Calculated properties

indium telluride (InTe₃) (P1) | r2SCAN | magnetic moment 0.00 μB/atom